Calculated properties

ZrO₂:Be (Pca2₁, 9.38% cation-site substitution, 4.69% of O sites vacant for charge balance), no applied stress, one SQS realization with cell contents Zr₂₉Be₃O₆₁ | r²SCAN+rVV10 (remark: a more distorted form of the stress-free polar phase is lower) | mean Z* of Be 2.00 e | mean Z* of Zr 5.25 e | mean Z* of O -2.59 e
Zn-doped wurtzite BeO with Zn on 33.3% of cation sites, no applied stress, one SQS realization with cell contents Be₃₂Zn₁₆O₄₈ | r²SCAN+rVV10 | average Born dynamical charge of Be transverse to the c axis 1.88 e | mean Z*33 of Be (3 ∥ c) 1.93 e | average Born dynamical charge of Zn transverse to the c axis 1.94 e | mean Z*33 of Zn (3 ∥ c) 2.05 e | average Born dynamical charge of O transverse to the c axis -1.90 e | mean Z*33 of O (3 ∥ c) -1.97 e
Zn-doped wurtzite BeO with Zn on 50% of cation sites, no applied stress, one SQS realization with cell contents Be₂₄Zn₂₄O₄₈ | r²SCAN+rVV10 | average Born dynamical charge of Be transverse to the c axis 1.90 e | mean Z*33 of Be (3 ∥ c) 1.95 e | average Born dynamical charge of Zn transverse to the c axis 1.99 e | mean Z*33 of Zn (3 ∥ c) 2.08 e | average Born dynamical charge of O transverse to the c axis -1.94 e | mean Z*33 of O (3 ∥ c) -2.02 e
t-phase ZrO₂ (P42/nmc) with 3.12% Be (cation-site basis) and 1.56% compensating O vacancies (O-site basis), Zr₃₁BeO₆₃ SQS supercell, one configuration, matched to the polar phase's (001) plane at 0% biaxial strain, own lowest-energy orientation | r²SCAN+rVV10 (remark: the tetragonal cell is distorted, and is tetragonal only on average) | mean Z* of Be 2.06 e | mean Z* of Zr 5.37 e | mean Z* of O -2.67 e
beryllium-doped Hf₀.₅Zr₀.₅O₂, monoclinic P21/c polymorph, 3.12% cation-site substitution, 1.56% of O sites vacant as compensation, Zr₁₆Hf₁₅BeO₆₃ SQS supercell, one configuration, matched to the polar phase's (111) plane at +2% biaxial strain, own lowest-energy orientation | r²SCAN+rVV10 | mean Z* of Be 2.01 e | mean Z* of Hf 5.17 e | mean Z* of Zr 5.23 e | mean Z* of O -2.59 e
wurtzite BeO with Mg on 8.33% of the cation sites, stress-free, one quasi-random Be44Mg4O48 cell | r²SCAN+rVV10 | average Born dynamical charge of Be transverse to the c axis 1.81 e | mean Z*33 of Be (3 ∥ c) 1.87 e | average Born dynamical charge of Mg transverse to the c axis 1.90 e | mean Z*33 of Mg (3 ∥ c) 2.02 e | average Born dynamical charge of O transverse to the c axis -1.82 e | mean Z*33 of O (3 ∥ c) -1.88 e
ZrO₂:Be (Pca2₁, 6.25% cation-site substitution, 3.12% of O sites vacant for charge balance), no applied stress, one SQS realization with cell contents Zr₃₀Be₂O₆₂ | r²SCAN+rVV10 | mean Z* of Be 1.94 e | mean Z* of Zr 5.30 e | mean Z* of O -2.63 e